DFT results

amorphous SiO2 with 4.1 OH groups/nm², N atom (in C12H33HfN4; bonded to H, 2 C and Hf; donating an H bond to O) of reacted Hf(NEtMe)4 (turned into C12H33HfN4 (with H from the slab, on O)), θ = 0.69 nm⁻² | HSE06 ΔSCF on r2SCAN+rVV10 geometries (remark: not checked against measurements; one small patch, and a learned potential made the glass; the surface is metastable, as it has a lower form; other products may be lower) | N 1s CLS (reference: N bound to 2 C and 1 Hf in gas-phase TEMAHf): 1.94 eV